Simulation summary

When a cubic La21Mn8Sn7C12(100) slab (No. 225) (outermost layer La5Sn5, subsurface 2 C) is calculated with r2SCAN, the work function φ is 3.23 eV.
When a tetragonal Mg7Zr(103) slab (No. 139) (outermost layer a half-occupied layer of Mg, subsurface Mg and Mg) is calculated with r2SCAN, the work function φ is 3.61 eV.
We ran r2SCAN on a tetragonal Ti4NbC4(110) slab (No. 87) (outermost layer Nb, subsurface TiC) and found that its work function φ is 2.80 eV.
We ran r2SCAN on a tetragonal Co3Ni4(107) slab (No. 139) (outermost layer Co3Ni4, subsurface Co3Ni4) and found that its work function φ is 4.95 eV.
When a tetragonal Hf2NbIn(101) slab (No. 123) (outermost layer a half-occupied layer of Nb, subsurface Hf) is calculated with r2SCAN, the work function φ is 3.72 eV.
We ran r2SCAN on the (0001) surface of V5Al2C3 (R-3m) (ending in V over C) and found that its work function φ is 4.66 eV.
We ran r2SCAN on a tetragonal CoNi5(001) slab (No. 123) (outermost layer Ni, subsurface Ni and Co) and found that its work function φ is 4.98 eV.
We ran r2SCAN on a hexagonal HfPdGa(11-22) slab (No. 190) (outermost layer a half-occupied layer of Pd, subsurface Pd and Ga) and found that its work function φ is 4.33 eV.
We ran r2SCAN on a hexagonal Gd2Tl(0001) slab (No. 194) (outermost layer GdTl, subsurface Gd) and found that its work function φ is 3.47 eV.
We ran r2SCAN on the (001) surface of Fe2PdAl3 (P4/mmm) (ending in Al over Fe, Al and Fe) and found that its work function φ is 3.29 eV.
We ran r2SCAN on the (100) surface of Pt8In2As (P4/mmm) (ending in Pt5As over Pt3In2) and found that its work function φ is 5.34 eV.
We ran r2SCAN on a tetragonal CaCr2Al10(210) slab (No. 129) (outermost layer CrAl3, subsurface 2 Ca) and found that its work function φ is 3.67 eV.
We ran r2SCAN on a tetragonal Y5ScMg4(101) slab (No. 123) (outermost layer 0.5 Mg (out of YMg), subsurface YMg0.5 (out of YMg), YMg and YSc) and found that its work function φ is 3.23 eV.
We ran r2SCAN on a tetragonal Zr2Cu2Si2AsP(100) slab (No. 99) (outermost layer ZrCuSiAs, subsurface ZrCuSiP) and found that its work function φ is 4.53 eV.
We ran r2SCAN on a hexagonal ThNiIn(0001) slab (No. 189) (outermost layer Th3Ni, subsurface Ni2In3) and found that its work function φ is 3.23 eV.
We ran r2SCAN on a tetragonal PdAgAu2(100) slab (No. 123) (outermost layer PdAu, subsurface AgAu) and found that its work function φ is 5.22 eV.
When a spinel CuV2S4(111) slab (outermost layer a half-occupied layer of V, subsurface Cu) is calculated with r2SCAN, the work function φ is 4.76 eV.
When an orthorhombic MnFe4Si3(100) slab (No. 38) (outermost layer a half-occupied layer of Fe, subsurface Fe3Si3) is calculated with r2SCAN, the work function φ is 4.01 eV.
When a tetragonal LaYMn4Ge4(001) slab (No. 123) (outermost layer La, subsurface Ge) is calculated with r2SCAN, the work function φ is 2.47 eV.
When a monoclinic BaYCoMnO5(001) slab (No. 6) (outermost layer Mn, subsurface 2 O) is calculated with r2SCAN, the work function φ is 3.21 eV.
We ran r2SCAN on an orthorhombic Y3SiS2(001) slab (No. 71) (outermost layer YS, subsurface YSi) and found that its work function φ is 2.31 eV.
When the (001) surface of TiPtSi (Pnma) (ending in Ti over Si) is calculated with r2SCAN, the work function φ is 4.27 eV.
When a rhombohedral GdNi3(0001) slab (No. 166) (outermost layer Ni, subsurface Gd) is calculated with r2SCAN, the work function φ is 3.59 eV.
We ran r2SCAN on the (111) surface of Co21Ga2B6 (Fm-3m) (ending in Ga over 3 B) and found that its work function φ is 5.23 eV.
When a tetragonal CoNiAl2(100) slab (No. 123) (outermost layer a half-occupied layer of Al, subsurface CoNi) is calculated with r2SCAN, the work function φ is 4.17 eV.
When a tetragonal TiAu2(101) slab (No. 139) (outermost layer a half-occupied layer of Au, subsurface Au) is calculated with r2SCAN, the work function φ is 4.68 eV.
We ran r2SCAN on a hexagonal EuAgP(10-10) slab (No. 194) (outermost layer a half-occupied layer of Eu, subsurface AgP) and found that its work function φ is 1.96 eV.
When a tetragonal Zr5AlPb2(101) slab (No. 140) (outermost layer Zr, subsurface Pb) is calculated with r2SCAN, the work function φ is 3.69 eV.
We ran r2SCAN on the (011) surface of Ti3Mn2RuSi3 (Amm2) (ending in Ti over Si and Ru) and found that its work function φ is 4.26 eV.
We ran r2SCAN on a cubic Laves phase HfW2(100) slab (outermost layer 2 W, subsurface Hf) and found that its work function φ is 4.05 eV.
When an orthorhombic MoNi3(100) slab (No. 59) (outermost layer MoNi3, subsurface MoNi3) is calculated with r2SCAN, the work function φ is 5.07 eV.
We ran r2SCAN on the (110) surface of FeCoSn4 (I422) (ending in Sn over FeCo) and found that its work function φ is 4.41 eV.